Simulation summary

## Mg1 O8 Sn6 Zn1, 2D sheet
HSEsol results
remark: doubtful: it includes the strain energy of another functional's geometry
energy of mixing from MgSn3O4 and ZnSn3O4 as such sheets: 2.092 meV/atom